DFT results

GeSiO4 in Cmmm, (010) surface, 12.3 Å film by HSE06@PBE -> E_vac − E_CBM 5.1 eV